DFT results

| Crystal | Symmetry | System | Method | Remark | Highest zone-center phonon frequency [cm⁻¹] |
|---|---|---|---|---|---|
| rhombohedral Be1 Mg1 S4 Zn2 | No. 160 | - | DFT-PBEsol | without LO-TO splitting | 598 |
| LaCo2PbSi | I4mm | - | PET-OMat-S (machine-learned potential) | without LO-TO splitting | 389 |
| hexagonal Ag1 In1 | No. 194 | - | DFT-PBEsol | without LO-TO splitting | 179 |
| tetragonal C1 Lu8 Si5 | No. 82 | on the lattice of Sc8Si5C | DFT-PBEsol | without LO-TO splitting | 441 |
| rhombohedral Ba1 Ca3 Ge8 | No. 155 | -4.5% uniaxial strain along [0001], other dimensions held | DFT-PBEsol | without LO-TO splitting | 265 |
| tetragonal As2 Sn2 Ti1 Zr1 | No. 99 | on the lattice of TiZrSn2Sb2 | PET-MAD-S 1.6 (machine-learned potential) | without LO-TO splitting | 197 |
| monoclinic C1 N1 Ta2 Zr2 | No. 10 | - | SevenNet-0 (machine-learned potential) | without LO-TO splitting | 627 |
| hexagonal Mo1 N2 | No. 194 | at 10 GPa | DFT-r2SCAN | without LO-TO splitting | 1178 |
| InSbTeO6 | P312 | - | DFT-HSE06 | without LO-TO splitting | 698 |
| monoclinic Ag1 Mn1 O2 | No. 12 | - | DFT-PBEsol | not the ground state; without LO-TO splitting | 591 |
| monoclinic Cs1 H2 K1 S2 | No. 6 | -1% biaxial strain in the (100) plane | DFT-PBEsol | without LO-TO splitting | 2566 |
| tetragonal Al2 Ca1 Si2 | No. 129 | - | PET-OMat-S (machine-learned potential) | without LO-TO splitting | 377 |
| Hg2Br3I | Cm | at 1 GPa | SevenNet-l3i5+D3(BJ) (machine-learned potential) | without LO-TO splitting | 207 |
| orthorhombic O5 Ta2 | No. 65 | +1.5% shear strain between [001] and [100] | r²SCAN+D3(BJ) | without LO-TO splitting | 867 |
| YZr3Al8 | P3m1 | - | DFT-PBEsol | without LO-TO splitting | 467 |
| orthorhombic Cu1 P3 Si2 | No. 44 | - | DFT-r2SCAN | without LO-TO splitting | 529 |